At the r2SCAN+rVV10 level, NaLi4I5 (space group Cmc21) shows a hydrostatic piezoelectric coefficient of 6.4 pC/N, a least principal strain coefficient in a field along the polar axis of -17.9 pC/N, a largest piezoelectric shear coefficient of 48.8 pC/N and a largest coupling of a shear thickness vibration of 20.0 %.
According to DFT (r2SCAN), Zr3GeO7 (space group R3m) has a hydrostatic piezoelectric coefficient of 4.7 pC/N, a least principal strain coefficient in a field along the polar axis of -2.7 pC/N, a largest piezoelectric shear coefficient of 17.6 pC/N and a largest coupling of a shear thickness vibration of 9.3 %.
According to DFT (r2SCAN), LaGeTaO6 (space group P312) has a hydrostatic piezoelectric coefficient of 0.0 pC/N, a largest piezoelectric shear coefficient of 13.6 pC/N and a largest coupling of a shear thickness vibration of 1.7 %.
According to r2SCAN+rVV10, KI2O5F (space group Pc) has a hydrostatic piezoelectric coefficient of 28.8 pC/N, a largest piezoelectric shear coefficient of 74.1 pC/N and a largest coupling of a shear thickness vibration of 33.3 %.
According to r2SCAN+rVV10, AgPbBr3 (space group R3c) has a hydrostatic piezoelectric coefficient of 17.1 pC/N, a least principal strain coefficient in a field along the polar axis of -21.7 pC/N, a largest piezoelectric shear coefficient of 49.8 pC/N and a largest coupling of a shear thickness vibration of 4.5 %.
At the DFT (r2SCAN) level, B2O3-II shows a hydrostatic piezoelectric coefficient of 0.4 pC/N, a least principal strain coefficient in a field along the polar axis of -1.6 pC/N, a largest piezoelectric shear coefficient of 4.3 pC/N and a largest coupling of a shear thickness vibration of 5.8 %.
According to DFT (r2SCAN), K2Pb2O3 (space group I213) has a hydrostatic piezoelectric coefficient of 0.0 pC/N, a largest piezoelectric shear coefficient of 0.9 pC/N and a largest coupling of a shear thickness vibration of 0.0 %.
At the DFT (r2SCAN) level, Ba4O3(O2) (space group Pm) shows a hydrostatic piezoelectric coefficient of 9.6 pC/N, a largest piezoelectric shear coefficient of 28.3 pC/N and a largest coupling of a shear thickness vibration of 9.9 %.